r²SCAN predicts that the point defect Ga$_\text{C}$ in 3C-SiC (space group F$\bar{4}$3m) (charge -1) has a Ga–Si distance to the 4 nearest Si neighbors of 2.14 Å and a Ga–Si stretching force constant for the 4 nearest Si neighbors of 16.2 eV/Å².